## potassium mercury oxide K2HgO2 (space group I4/mmm, no. 139), under uniaxial strain of +1% in the [110] direction
HSE06@PBE results
calculated VBM–CBM gap: 3.59 eV

## Si5C3Ge2 (space group R3m), at 5 GPa
GGA-PBEsol results
volume per atom: 13.0 Å^3/atom